Calculations on the ZrZnGa2(2 1 1) surface (space group P4/mmm) with r2SCAN yield a workfunction of 4.01 eV. With HSE06+D3, we obtain for Ca2SnTe3 (space group P-3m1) a net magnetic moment μ of 0.00 μB per atom.